When Sc5GeS5 (space group C2/m, No. 12) is calculated with BEEF-vdW, the density of states within about 0.4 eV of the Fermi level is 0.240 states/eV per atom.
We ran GFN1-xTB (tight binding) on W4NbS8Se2 (space group Cm, No. 8) and found that its density of states within about 0.4 eV of the Fermi level is 0.390 states/eV per atom.
We ran HSE06 on a neutral O vacancy (next to 1 Sc and 1 Ta) in K3ScTa2O9 (space group P-3m1) (30-atom cell) and found that its density of states within about 0.4 eV of the Fermi level is 0.300 states/eV per atom.
We ran LDA on a (010) slab of GaCrAg2F8 (space group Cmmm, No. 65) (thickness t = 11.4 Å) and found that its ionization energy is 6.5 eV.
When O substituting for N (next to 3 Al and 1 Sc) in Sc3GaAl2N6 (space group Cm) (5.56% O) is calculated with r2SCAN, the calculated widest gap near the Fermi level is 2.459 eV and the calculated gap between filled and empty levels is 0.000 eV.
We ran HSE06 on the point defect Zn(Al) in Al2GaIn2As5 (space group I-4m2, No. 119) (site fraction 1/6) and found that its calculated widest gap near the Fermi level is 1.139 eV and its calculated gap between filled and empty levels is 0.000 eV.
We ran r2SCAN+SOC on a (010) slab of GeSi3C3Sn (space group Amm2, No. 38) (thickness t = 6.9 Å) and found that its surface energy is 1.6 J/m².
We ran r2SCAN on the (110) surface of TiRhAs (space group F-43m) (8.2 Å film) and found that its ionization energy is 4.2 eV.